Computed values

compound  case  theory  remark  Marcus capture barrier (electron capture at charge +2) [eV]
4H-SiC  complex formed by a Cl-for-C substitution and a vanadium-for-Si substitution, on the quasi-cubic site of C and the quasi-cubic site of Si, net spin 2 μB at charge +2 and 3 μB at charge +1  HISS  the spin is unsure; other motions may carry the capture; the carrier moves to other atoms on the way, and a lower barrier may exist; such barriers missed their lab check, and real ones can be far lower  0.10